DFT results

Compound	System	Theory	Remark	Harmonic Gibbs free energy of adsorption at 10 Pa and 200 °C [eV]	Harmonic Gibbs free energy of adsorption at 10 Pa and 300 °C [eV]	Harmonic Gibbs free energy of adsorption at 10 Pa and 400 °C [eV]
EtCpH adsorbed on Al-terminated NiAl(100)	EtCpH: 1-ethylcyclopentadiene	optB88-vdW//rev-vdW-DF2	the same calculation in rev-vdW-DF2 missed its lab check on binding energies	-1.36	-1.05	-0.75
CH₃Cl on Al/Cu-terminated θ-CuAl₂(101)	-	optB88-vdW//rev-vdW-DF2	the same calculation in rev-vdW-DF2 missed its lab check on binding energies	0.68	0.88	1.08
NO adsorbed on the Al/Ru termination of RuAl(110)	-	r2SCAN+rVV10//rev-vdW-DF2	the same calculation in rev-vdW-DF2 missed its lab check on binding energies; the slab's lower magnetic state isn't used	-1.68	-1.44	-1.21